With r2SCAN+rVV10, we obtain for a-Si₀.₄₉Te₀.₅₁ (remark: a learned potential made the glass) a phonon heat capacity C_v(500 K) in the harmonic approximation of 0.303 J g⁻¹ K⁻¹ and a phonon heat capacity C_v(600 K) in the harmonic approximation of 0.307 J g⁻¹ K⁻¹.
With r2SCAN+rVV10, we obtain for a-Nb₀.₃₇La₀.₃₆Hf₀.₂₇O₂ (remark: a learned potential made the glass) a phonon heat capacity C_v(100 K) in the harmonic approximation of 0.159 J g⁻¹ K⁻¹, a phonon heat capacity C_v(150 K) in the harmonic approximation of 0.231 J g⁻¹ K⁻¹, a phonon heat capacity C_v(200 K) in the harmonic approximation of 0.285 J g⁻¹ K⁻¹, a phonon heat capacity C_v(250 K) in the harmonic approximation of 0.324 J g⁻¹ K⁻¹, a phonon heat capacity C_v(300 K) in the harmonic approximation of 0.353 J g⁻¹ K⁻¹ and a phonon heat capacity C_v(400 K) in the harmonic approximation of 0.389 J g⁻¹ K⁻¹.
With r2SCAN+rVV10, we obtain for amorphous Ge30As21Se49 (remark: a learned potential made the glass) a phonon heat capacity C_v(500 K) in the harmonic approximation of 0.321 J g⁻¹ K⁻¹ and a phonon heat capacity C_v(600 K) in the harmonic approximation of 0.323 J g⁻¹ K⁻¹.
With r2SCAN+rVV10, we obtain for a-InSnOx (In:Sn = 91:9) (remark: a learned potential made the glass) a phonon heat capacity C_v(500 K) in the harmonic approximation of 0.414 J g⁻¹ K⁻¹ and a phonon heat capacity C_v(600 K) in the harmonic approximation of 0.425 J g⁻¹ K⁻¹.
Calculations on Zr₀.₅₃Nb₀.₂₂B₀.₂₅ metallic glass with r2SCAN (remark: a learned potential made the glass) yield a phonon heat capacity C_v(500 K) in the harmonic approximation of 0.331 J g⁻¹ K⁻¹ and a phonon heat capacity C_v(600 K) in the harmonic approximation of 0.336 J g⁻¹ K⁻¹.
With r2SCAN+rVV10, we obtain for a-C-Si (17 at.% Si, balance C, mass density 2.499 g cm⁻³) (remark: a learned potential made the glass) a phonon heat capacity C_v(500 K) in the harmonic approximation of 1.15 J g⁻¹ K⁻¹ and a phonon heat capacity C_v(600 K) in the harmonic approximation of 1.27 J g⁻¹ K⁻¹.
With r2SCAN+rVV10, we obtain for amorphous Si56Zr24Al20 oxynitride with 10% N (remark: a learned potential made the glass) a phonon heat capacity C_v(100 K) in the harmonic approximation of 0.219 J g⁻¹ K⁻¹, a phonon heat capacity C_v(150 K) in the harmonic approximation of 0.351 J g⁻¹ K⁻¹, a phonon heat capacity C_v(200 K) in the harmonic approximation of 0.460 J g⁻¹ K⁻¹, a phonon heat capacity C_v(250 K) in the harmonic approximation of 0.550 J g⁻¹ K⁻¹, a phonon heat capacity C_v(300 K) in the harmonic approximation of 0.623 J g⁻¹ K⁻¹ and a phonon heat capacity C_v(400 K) in the harmonic approximation of 0.729 J g⁻¹ K⁻¹.
Calculations on a-C-Si (15 at.% Si, balance C, mass density 2.106 g cm⁻³) with r2SCAN+rVV10 (remark: a learned potential made the glass) yield a phonon heat capacity C_v(500 K) in the harmonic approximation of 1.17 J g⁻¹ K⁻¹ and a phonon heat capacity C_v(600 K) in the harmonic approximation of 1.29 J g⁻¹ K⁻¹.
Calculations on Ca₀.₆₈Ti₀.₂Mg₀.₁₂ metallic glass with r2SCAN (remark: a learned potential made the glass; the alloy has partly unmixed) yield a phonon heat capacity C_v(100 K) in the harmonic approximation of 0.461 J g⁻¹ K⁻¹, a phonon heat capacity C_v(150 K) in the harmonic approximation of 0.541 J g⁻¹ K⁻¹, a phonon heat capacity C_v(200 K) in the harmonic approximation of 0.576 J g⁻¹ K⁻¹, a phonon heat capacity C_v(250 K) in the harmonic approximation of 0.593 J g⁻¹ K⁻¹, a phonon heat capacity C_v(300 K) in the harmonic approximation of 0.604 J g⁻¹ K⁻¹ and a phonon heat capacity C_v(400 K) in the harmonic approximation of 0.614 J g⁻¹ K⁻¹.
With r2SCAN+rVV10, we obtain for a-Sb₀.₂₃Te₀.₇₇ (remark: a learned potential made the glass) a phonon heat capacity C_v(100 K) in the harmonic approximation of 0.170 J g⁻¹ K⁻¹, a phonon heat capacity C_v(150 K) in the harmonic approximation of 0.184 J g⁻¹ K⁻¹, a phonon heat capacity C_v(200 K) in the harmonic approximation of 0.190 J g⁻¹ K⁻¹, a phonon heat capacity C_v(250 K) in the harmonic approximation of 0.192 J g⁻¹ K⁻¹, a phonon heat capacity C_v(300 K) in the harmonic approximation of 0.194 J g⁻¹ K⁻¹ and a phonon heat capacity C_v(400 K) in the harmonic approximation of 0.195 J g⁻¹ K⁻¹.
Calculations on amorphous silicon yttrium magnesium aluminum oxynitride (Y/(Si+Y+Mg+Al) = 0.21, Mg/(Si+Y+Mg+Al) = 0.17, Al/(Si+Y+Mg+Al) = 0.1, N/(N+O) = 0.2) with r2SCAN+rVV10 (remark: a learned potential made the glass) yield a phonon heat capacity C_v(500 K) in the harmonic approximation of 0.812 J g⁻¹ K⁻¹ and a phonon heat capacity C_v(600 K) in the harmonic approximation of 0.856 J g⁻¹ K⁻¹.
With r2SCAN+rVV10, we obtain for amorphous Al56Si30P14 oxide (remark: a learned potential made the glass; the cells have voids) a phonon heat capacity C_v(500 K) in the harmonic approximation of 0.986 J g⁻¹ K⁻¹ and a phonon heat capacity C_v(600 K) in the harmonic approximation of 1.05 J g⁻¹ K⁻¹.